First-principles data

formula & symmetry & theory & calculated band-gap energy [eV] \\
\hline
NaSc2I6 & P3 & HSE06 & 1.30 \\
NaCuMnO4 & P21/m & r2SCAN+U & 1.12 \\
RbPO3 (rubidium polyphosphate) & R3m, rhombohedral & HSE06 & 6.53 \\
TiSiO4 (titanium orthosilicate) & P6_3mc, hexagonal & HSE06 & 5.85 \\